Calculated properties

According to PBE0-D3(BJ)//ωB97X-D3(BJ), the gas-phase protolysis ReF6 + H2O2 → Re(OOH)F5 + HF (remark: the same calculation in ωB97M-V missed its lab check on transition metals' reaction enthalpies; strong spin-orbit coupling is left out) has a Δ_rH(298 K) of -29.2 kJ/mol.

According to LAK on r2SCAN geometries, an O atom (neighbours In at 2.14 Å (which has 5 O), In at 2.17 Å (6 O), Zn at 2.18 Å (5 O), In at 2.19 Å (6 O); 2.9 Å from the defect) at an O vacancy holding one H (charge +1; as H on metal; the missing O was bonded to 1 In and 2 Ga; nearest metals Ga at 1.7 Å, In at 2.7 Å, Ga at 2.9 Å, Ga at 3.0 Å and Zn at 3.1 Å) in amorphous In-Ga-Zn oxide (In:Ga:Zn = 1:2:1) (remark: such values missed their lab check; a learned potential made the glass) has a ¹⁷O NMR quadrupolar coupling parameter C_Q of -3.09 MHz and an electric-field-gradient (EFG) asymmetry η of 0.87.

According to ωB97M-V/C-PCM//B3LYP-D4, Si-Si scission by F⁻(aq) (Si model cluster: SiH₂(SiH₃)-SiH₃) (6 extra explicit H2O, [etchant] = 1 M, associative alternative to the lowest pathway found) (remark: this method missed its lab check; rough, as a constrained structure stands in for a saddle) has a Gibbs free energy of activation ΔG‡ at 25 °C for the greatest climb from the reactants or any previously reached minimum of 101.7 kJ/mol.

At the B3LYP-D4/C-PCM level, the first intermediate in the aqueous cleavage of the Si-N bond of Si(NHSiH3)2(OH)-NHSiH3 (a cluster model of silicon nitride) by HO2⁻ (keeping its O-O bond) (3 further explicit waters, etchant at 1 mol/L, associative path; at this point: adduct) shows a Si–N_LG distance (LG: leaving group) of 1.774 Å.

According to HSE06 on r2SCAN geometries, a Zn atom (neighbours O at 1.93, 1.94 and 1.98 Å; H at 1.71 Å; nearest metal Zn at 2.87 Å; 1.71 Å from the defect) at an O vacancy holding one H (charge 0; as H on metal; the missing O was bonded to 2 Ga and 1 Zn; nearest metals Zn at 1.6 Å, Ga at 1.9 Å, Ga at 2.7 Å, Zn at 2.8 Å and Zn at 3.6 Å) in amorphous InGaZnO4 of low density (5.24 g/cm³) (remark: not checked against measurements; a learned potential made the glass; the isotropic part lacks core polarization; this form is never the stable one in HSE06) has a Fermi contact term a_iso for ⁶⁷Zn of 23.8 MHz, a ⁶⁷Zn hyperfine principal value (smallest in magnitude) of 21.7 MHz, a ⁶⁷Zn HFC tensor principal value of intermediate magnitude of 22.2 MHz and a largest-magnitude principal component of the zinc-67 hyperfine interaction of 27.4 MHz.

According to HISS, a near-interface Si dangling bond (three N neighbours) with an extra H, Si₃N₄ on GaN(1-100) (z = 5.0 Å into amorphous Si₃N₄, with z = 0 at interface 2) (remark: one site in one model; a lower structure may be missing; not checked against measurements) has an energy cost of removing the bound H as a free atom with E_F at the conduction band edge of GaN of 3.64 eV.

At the transition-state theory on r2SCAN+rVV10 level, a single Si adatom on Al(111) (remark: this method missed its lab check on barriers; the prefactor is assumed, and may be tenfold off; only a scale, as the barrier is under 3 kT) shows a hopping rate per path in the easiest direction at 25 °C of 7e+11 s⁻¹, a hopping rate per path in the easiest direction at 250 °C of 3.1e+12 s⁻¹ and a hopping rate per path in the easiest direction at 400 °C of 5.3e+12 s⁻¹.

At the PBEsol ΔSCF on HSE06+D3(BJ) geometries level, an S atom (bonded to 3 W at 2.36 to 2.38 Å; 3.2 Å from the defect's centre; 1.4 Å into the monolayer WS2 from the other interface) at an S vacancy (charge -1; spin moment 1 μB; 1.5 Å into the monolayer WS2 from the interface) in a stack of amorphous HfO2 on monolayer WS2 (remark: atoms' shifts narrowly missed their lab check; one small model of the interface; the mean of any spin-split line) shows a S 2p core-level binding-energy shift relative to the mean line inside the defect-free monolayer WS₂ of -0.59 eV.

According to PBE0-D3(BJ)/SMD//B3LYP-D4, F⁻-mediated splitting of Si(OSiH₃)F₂-OSiH₃ (SiO₂ model cluster) at its Si–O bond under aqueous conditions (with 2 extra explicit solvent waters and 1 molar etchant, a second alternative (associative) to the lowest-lying pathway found) (remark: this method missed its lab check; rough, as a constrained structure stands in for a saddle) has a Gibbs free energy of activation ΔG‡ at 25 °C for the greatest climb from the reactants or any previously reached minimum of 62.5 kJ/mol.

According to rev-vdW-DF2, the reaction SiH4* + Cl* → SiH3* + HCl* on Ru/Si-terminated CsCl-type RuSi(110) precovered with 7.2 Cl per nm² (in-plane cell area 0.97 nm²) (remark: this method missed its lab check on clean surfaces' barriers; an adsorbed state may be short-lived; the surface itself rearranges; the layer rearranges into a higher form than its reference, and a lower one may exist) has an activation energy of the reverse reaction from the separately adsorbed products of 0.61 eV.

At the hybrid DFT (HSE06) level, a Zn–vacancy defect pair (ZnGa–VO) in monoclinic gallium sesquioxide (charge 0, spin 1/2, on the O site with 3 Ga at a mean 1.91 Å and the Ga site with 6 O at a mean 2.00 Å, about C1 symmetry, nucleus: O with 3 Ga at 1.85 to 1.91 Å, 3.47 Å from the atom with the most spin) (remark: this charge is never the stable one) shows a ¹⁷O HFC principal value A_ii (lowest in magnitude) of -14.3 MHz, a ¹⁷O HFC principal value A_ii (second largest in magnitude) of -14.4 MHz, a ¹⁷O principal hyperfine coupling constant (largest in magnitude) of -20.3 MHz and an A_iso^core(¹⁷O) of 1.13 MHz.

According to DFT (PBEsol), the band of the Hf-Cl stretch of Cl bonded to Hf and W (one mode per cell) at the reacting site after the step HfCl4 → HfCl3* + Cl* on pristine W(110) (in-plane cell area of 1.1 nm²) (remark: the product may have lower forms) has a mean length of the bonds involved in the stretch of 2.417 Å.